Simulation summary

Compound; Case; Theory; Remark; d_Cr–B (4 nearest B) [Å]; Spring constant along the Cr–B axis for each of the 4 nearest B atoms [eV/Å²]; d_Cr–As (6 nearest As) [Å]; Spring constant along the Cr–As axis for each of the 6 nearest As atoms [eV/Å²]
zinc-blende boron monoarsenide; Cr interstitial defect, charge-neutral; PBEsol; from a small supercell, whose images affect the defect strongly; 2.09; 3.8; 2.48; 6.2